- free-standing (-111) slab of monoclinic (P21/c) ZrO2 with 6 cation layers, bare, La_Zr (1) and F_O (1) per 44 Å² cell, both in the first subsurface cation layer: r²SCAN+rVV10 (remark: not checked against measurements) La dopant solution energy vs. hexagonal La2O3 and HF taken in and monoclinic ZrO2 and H2O expelled -0.089 eV per La, vacuum-level step change ΔΔE_vac (doped minus undoped, dopant side minus opposite side) 0.49 eV